Computed values

With DFT (LDA), we obtain for SnGe2C [R3m] (+2% biaxial strain in the (0001) plane, other dimensions held) a theoretical Eg of 0.00 eV.

Calculations on SbAlO3 [R3m] with RPA@r2SCAN yield a formation energy from the elements of -2.30 eV per atom.

Calculations on SrAlSiN3 [P2_1] with HSE06+BSE yield an Eb^exc of the direct-exciton ground state of 0.384 eV and a refractive index n at 589 nm with electron-hole interaction of 2.281.

With DFT (r2SCAN), we obtain for Ti3Co2Ir3 [P-62m] (-3.6% strain along [0001], no Poisson relaxation) an average nearest-neighbor distance of 2.490 Å, a minimum distance from Ir to its nearest neighbors of 2.576 Å and a distance from iridium to the furthest atom in its first coordination sphere of 2.803 Å.

With WC, we obtain for BaSrTe2 [R3m] a formation energy from the elements of -1.71 eV per atom.

With optB86b-vdW, we obtain for L12 PtPd3 [Pm-3m] (-1% biaxial strain in the (001) plane) a density of states within about 0.2 eV of the Fermi energy of 1.906 states/eV per atom, an E_strain of 1.847 meV per atom and an average in-plane stress (tensile positive) of -1.998 GPa.

Calculations on AlBP2 [P3m1] (uniaxial strain ε = +1.5% along [1-100]) with DFT (PBEsol) yield an average volume per atom of 15.9 Å^3/atom.

Calculations on Mg2Pb4TeSSe4 [C2/m] with DFT (r2SCAN) yield an electron effective mass m* of 0.22 m0.

With SevenNet-l3i5 (machine-learned potential), we obtain for HfZr2VN4 [Pmmm] (remark: without LO-TO splitting) a highest Γ-point phonon frequency of 531 cm-1.

In the lab, BeO (P63mc) shows a shear modulus of 161.8 GPa (polycrystal, 298 K), a Poisson's ratio of 0.26 (ceramic, 99.5% BeO) and a longitudinal speed of sound of 11910 m/s (porosity 0.006). In the lab, BeO (α, P63mc) shows a Young's modulus of 386 GPa (99.5% BeO ceramic). With DFT (PBEsol), we obtain for BeO [P63/m] a Voigt–Reuss–Hill shear modulus of 98.36 GPa, a VRH-averaged elastic modulus E of 248.1 GPa, an energy relative to the P42/mnm phase of 53.68 meV per atom, a Voigt-Reuss-Hill Poisson ratio ν_VRH of 0.261 and a vL (polycrystal) of 10.93 km/s.

Calculations on CdMg3S3Se [R3m] with SOGGA yield an electron effective mass m* of 0.21 m0.

With DFT (PBEsol), we obtain for In2PdNi [P4/mmm] an average volume per atom of 16.1 Å^3/atom.

With DFT (r2SCAN), we obtain for LaPd2 [Fd-3m] a lowest optical phonon frequency at Γ (imaginary shown as negative) of 44.51 cm-1.

With DFT (r2SCAN), we obtain for MgTiAuCu [F-43m] an electron-phonon resistivity at 300 K of 34.7 μΩ cm.

Calculations on LiRhS2 [P-3m1] with DFT (r2SCAN) yield an electron effective mass m* of 0.60 m0.

With PET-OMat-S (machine-learned potential), we obtain for ScIr2In [P4/mmm] an incompressibility of 174 GPa.

Calculations on CrAl [Cmcm] with DFT (LDA) (remark: doubtful: it includes the strain energy of another functional's geometry) yield a formation energy from the elements of 0.14 eV per atom.

Calculations on Pt5Sn [C2/m] with AM05 yield a density of states within about 0.2 eV of the Fermi energy of 0.738 states/eV per atom.

Calculations on MgZnInSn [P3m1] with hybrid DFT (HSE06) yield a theoretical Eg of 0.00 eV.

With rVV10, we obtain for HfSe2IBr [C2] an incompressibility of 22 GPa.

Calculations on Ir4As4TeSe3 [R3] with DFT (r2SCAN) yield an electron effective mass m* of 0.88 m0.

With r2SCAN+rVV10, we obtain for LiInZrSe3 [P21/m] a theoretical lowest direct bandgap of 0.437 eV.

When unstrained BiNbO4 (phase not stated) is measured, the band gap is 2.6 eV. Calculations on BiNbO4 (bismuth orthoniobate) [C2/c] (biaxially strained by +1% in the (001) plane) with LC-ωPBE yield a theoretical Eg of 8.85 eV.

Calculations on Sc6Cr2InS3 [C2/m] with DFT (LDA) (remark: not the ground state) yield a density of states within about 0.4 eV of the Fermi energy of 0.891 states/eV per atom, a degree of spin polarisation around EF of -21.94 % and a maximum local spin moment of 3.564 μ_B.